Formula  Space group  Case  Method  Remark  Calculated Eg [eV]
orthorhombic Pb₃SnS₄  Cmmm  -  GGA-PBE  doubtful: so small a gap may close between the k-points  0.04
LuNbO4  P-4m2  at 12 GPa  PW91  -  1.24